Simulation summary

free-standing ($\bar{1}$11) slab of monoclinic (P21/c) HfO$_2$ with 5 cation layers, with 3 NH3 taken up on each face per 44 Å² cell
functional: r²SCAN+rVV10
remark: not checked against measurements
surface stress along the cell's 6.69 Å edge (positive if tensile): 0.73 N/m
surface stress perpendicular to the cell's 6.69 Å edge (positive if tensile): 0.38 N/m
magnitude of the shear surface stress along the cell's 6.69 Å edge: 0.21 N/m